Calculated properties

corundum (alumina), substitutional N impurity at the O site, charge +2, spin 1/2, about C1 symmetry, nucleus: Al with 5 O at 1.75 to 2.08 Å and 1 N at 2.06 Å, 2.06 Å from the atom with the most spin by PBEsol on HSE06 geometries => ²⁷Al C$_{Q}$ 5.63 MHz, spin-up minus spin-down electron count in the atom's Voronoi cell 0.007 electrons